First-principles data

r2SCAN gives polar orthorhombic (Pca21) Hf0.5Zr0.5O2 with S on 3.12% of the anion sites (stress-free, one quasi-random Hf16Zr16O62S2 cell, uniform polarization reversal with the polar and spacer layers swapping roles) (remark: the same calculation in r2SCAN+rVV10 missed its lab check; real films switch at far lower fields) an intrinsic coercive field from max. dE/dP along the path, forward switching of 12.6 MV/cm and an E_c (intrinsic, max. path slope, backward) of 15.3 MV/cm.

LDA on r2SCAN+rVV10 geometries predicts that a free-standing (011) film of 8 cation layers cut from polar orthorhombic (Pca21) HfO2 (polar axis c, with 1 H2O taken up on each face per 37 Å² cell) (remark: the same calculation in r2SCAN+rVV10 missed its lab check; includes the effect of the field from its faces' net charge; rough, as the bare film leaves this phase) has an average adsorption energy E_ads per H2O molecule, referenced to the clean slab (negative if favourable) of -1.367 eV.

r2SCAN+rVV10 gives the reaction SiHCl3(g) → SiHCl2* + Cl* (dissociative adsorption; the two halves go to the two atoms of one dimer) at whichever two nearby dimer atoms give the lowest path (bare Si and bare Si) on clean Si(001)-(2×1) surface, ε_xx = ε_yy = +3.0% (2.51 nm² surface cell) (remark: this method missed its lab check on barriers; a barrierless path may exist) a ΔE‡ (from the adsorbed state) of 0.13 eV, a transition-state energy relative to the separated reactants of -0.26 eV, an activation energy for the back reaction of 2.23 eV and a ΔE‡_overall, largest rise from any state to a subsequent one of 0.13 eV.

HSE06 on r2SCAN geometries gives a Zn atom (bonded to 4 O; 2.26 Å from the defect) at interstitial H (charge -1; as a hydroxyl; nearest metals Zn at 2.2 Å, Zn at 2.3 Å, Ga at 2.4 Å, In at 2.7 Å and In at 3.0 Å) in amorphous InGaZnO4 (remark: such values missed their lab check; a learned potential made the glass; it may ionize in a larger cell; metals trap two of the electrons, and in HSE06 such forms are almost never as stable as charge +1; includes a lasting rearrangement of the glass) a QCC C_Q for Zn-67 of 21.0 MHz.